Crystal  Symmetry  Case  Method  Remark  ⁹¹Zr anisotropic hyperfine coupling constant b (A∥ = a + 2b) [MHz]
monoclinic ZrO2  P21/c  interstitial C, charge -1, spin 1/2, about C1 symmetry, nucleus: Zr with 7 O at 2.13 to 2.33 Å and 1 C at 2.19 Å, 2.19 Å from the atom with the most spin  PBEsol on HSE06 geometries  this charge is never the stable one; the isotropic part lacks core polarization  -3.71